First-principles data

Compound & Case & Method & Remark & Ionization energy without geometry relaxation [eV] & First adiabatic ionization energy [eV] & Electron affinity (vertical) [eV] & EA (adiabatic) [eV] & First VDE of the corresponding monoanion [eV] \\
\hline
gaseous WHCl4 & name: tetrachlorohydridotungsten & ωB97M-V//ωB97X-D3(BJ) & not checked against measurements & 8.55 & 8.32 & 2.57 & 3.24 & 3.72 \\